Task: estimate the r2SCAN result for a pair of substitutional tungsten (replacing copper) and interstitial boron atoms in Cu (copper) (#225) (108-site supercell, 2.04 Å apart, sharing 4 host neighbours, B beside 5 Cu).
Answer: shortest boron-copper distance 1.91 Å